DFT results

Within HSE06 + spin-orbit coupling, defect chalcopyrite ZnGa2Te4 (I-4) is found to have an intrinsic Seebeck coefficient at 900 K with DOS scattering of -118 μV/K.